Computed values

With revTPSS, we obtain for A15 trimolybdenum silicide a reflectivity at 589 nm of 58.87 %, a RI at 589 nm of 4.446, an optical constant k at λ = 589 nm of 3.686, a RI at 193 nm of 1.775 and an optical constant k at λ = 193 nm of 2.845.

Calculations on platinum silicide (Pt₂Si₃) (#194) (+0.5% uniaxial strain along [11-20]) with DFT (PBEsol) yield a reflectivity at 589 nm of 48.54 %, a RI at 589 nm of 2.978, an optical constant k at λ = 589 nm of 2.706, a RI at 193 nm of 2.110 and an optical constant k at λ = 193 nm of 2.054.

With DFT (PBEsol), we obtain for In₃AlP₂Sb₂ (#156) (-1% biaxial strain in the (10-10) plane) a reflectivity at 589 nm of 40.23 %, a RI at 589 nm of 4.295, an optical constant k at λ = 589 nm of 0.841, a RI at 193 nm of 0.915 and an optical constant k at λ = 193 nm of 2.358.

Calculations on HfZr₂GeO₈ (#139) with evGW0@r²SCAN yield a reflectivity at 589 nm of 17.65 %, a RI at 589 nm of 2.447, an optical constant k at λ = 589 nm of 0.056, a RI at 193 nm of 2.687 and an optical constant k at λ = 193 nm of 0.649.

Calculations on Hf₂CN (#12) with DFT (PBEsol) (remark: doubtful: two programs disagree under PBEsol) yield a reflectivity at 589 nm of 34.29 %, an optical constant k at λ = 589 nm of 1.597 and an optical constant k at λ = 193 nm of 2.043.

With LAK, we obtain for WAu5 (P-62m) a reflectivity at 589 nm of 48.70 %, a RI at 589 nm of 3.731, an optical constant k at λ = 589 nm of 2.590, a RI at 193 nm of 1.353 and an optical constant k at λ = 193 nm of 2.114.

Calculations on rhombohedral elemental phosphorus (-3% biaxial strain in the (0001) plane, other dimensions held) with r²SCAN+D3(BJ) yield a reflectivity at 589 nm of 61.92 %, a RI at 589 nm of 4.831, an optical constant k at λ = 589 nm of 4.092, a RI at 193 nm of 1.527 and an optical constant k at λ = 193 nm of 3.397. Experiment gives unstrained P (white, I-43m) a refractive index of 2.144 (at 589 nm, 298 K).

Calculations on calcium nickel fluoride (CaNiF₆) (#148) (+3.6% biaxial strain in the (11-20) plane) with DFT (r2SCAN) (remark: doubtful: two programs disagree under PBEsol) yield a reflectivity at 589 nm of 12.07 % and a RI at 589 nm of 2.064.